Simulation summary

With PET-OMat-S+D3(BJ) (machine-learned potential), we obtain for W2S3Te in Pmc21 (remark: without LO-TO splitting) a top zone-centre optical mode of 415 1/cm.
Calculations on K6BiAs in P4/mmm with HSE03 yield a calculated band gap of 0.61 eV.
Calculations on CrKF3 in #140 with vdW-DF-C09 yield a net magnetization of 0.80 μ_B/atom.
Calculations on HfTaC2 in #123 with PBEsol yield a Debye temperature from elastic wave velocities of 577.6 K.
With RPBE, we obtain for beta-tin Si in #141 a density of electronic states g(E) within roughly 0.2 eV on either side of the Fermi level of 0.358 states/eV per atom and a mean Fermi velocity ⟨vF⟩ of 12.50 10⁵ m/s.
With PBEsol, we obtain for Bi2RuAlO6 in R-3 a density of electronic states g(E) within roughly 0.2 eV on either side of the Fermi level of 0.441 states/eV per atom, a spin polarization near EF of -86.33 % and a largest local magnetic moment (spin contribution) of 0.718 μ_B.
Calculations on AlCoSr2O5 in #46 with r2SCAN yield a net magnetization of 0.00 μ_B/atom.
Calculations on PbHg2S2Se in #119 with PBE+D3(BJ) yield a formation energy of -0.25 eV per atom.